lanthanum aluminum germanide LaAl2Ge2 (P-3m1), +1.5% biaxial strain in the (0001) plane, other dimensions held; PBEsol; average nearest-neighbor distance ⟨d_NN⟩ 2.686 angstrom; d_min(Al–first shell) 2.576 angstrom; d_max from Al to its first coordination shell 2.583 angstrom
Tc-Al compound Tc2Al (I4/mmm), -1.5% uniaxial strain along [001]; r2SCAN; density of electronic states g(E) within roughly 0.2 eV on either side of the Fermi level 0.537 states/eV per atom; mean Fermi velocity ⟨v_F⟩ 4.449 10⁵ m/s; strain energy per atom 1.723 meV atom⁻¹; uniaxial stress (+ tensile, − compressive) -2.569 GPa
ordered PdSe1.5S0.5 (P2_1), -1.5% biaxial strain in the (001) plane; rev-vdW-DF2; ⟨σ_∥⟩ (tension positive) -1.536 GPa
Ag-In-Bi compound AgIn2Bi (Cmmm), on the lattice of AgIn2Sn; PBE; theoretical bandgap energy 0.00 eV